[r2SCAN] Hf3Pt2CuZn3 (P-62m, No. 189): energy of formation = -0.70 eV per atom
[r2SCAN] Ba2CmF8 (C2/m, No. 12): volume = 15.7 Å³ per atom